Computed values

alpha-cristobalite SiO2(101) with 4.9 surface OCH3 sites/nm², reaction SiMe3(NMe2) → SiMe3* + NMe2* (opening one of the surface's Si-O bonds; SiMe3(NMe2) = (dimethylamino)trimethylsilane), 1.63 nm² slab cell, gas phase at 10 Pa by transition-state theory on ωB97M-V//r²SCAN+rVV10 (remark: r2SCAN+rVV10 missed its lab check on sticking probabilities; a lower path may exist; a lower, reacted state exists; with estimated vibrations) -> log k (base 10, k in s⁻¹) for the surface reaction from the adsorbed state at 250 °C -19.8
amorphous Si3N4 surface with 4.3 NH2 nm⁻² and 4.3 NH nm⁻², reaction RuO4 → RuO4* (in which the surface's Si-N bond parts) at a full inhibitor layer of acetic acid (bound by AcOH + NH2* → C2H3O2* + NH3; 4.3 per nm²), less one molecule per cell,, 1.16 nm² slab cell, gas phase at 10 Pa by transition-state theory on optB88-vdW//r²SCAN+rVV10 (remark: not checked against measurements; an upper limit; from a constrained structure, not a true saddle; its edge-sharing tetrahedra may be unusually reactive; one patch of a glass that a learned potential made; other bonds change too; the slab has a lower form; the true top may be higher; with estimated vibrations) -> log k (base 10, k in s⁻¹) for the surface reaction from the adsorbed state at 250 °C -5.8
Ru(0001) (clean surface), reaction [C7H5O]* + Ru(tmm)(CO)3 → [C7H5O]Ru(tmm)(CO)2* + CO (Ru(tmm)(CO)3 = tricarbonyl(trimethylenemethane)ruthenium) at a full inhibitor layer of benzaldehyde (bound by benzaldehyde → C7H5O* + ½ H2; 2.5 per nm²), less one molecule per cell,, 1.57 nm² slab cell, gas phase at 10 Pa by transition-state theory on optB88-vdW//r²SCAN+rVV10 (remark: not checked against measurements; with estimated vibrations) -> log k (base 10, k in s⁻¹) for the surface reaction from the adsorbed state at 250 °C -2.8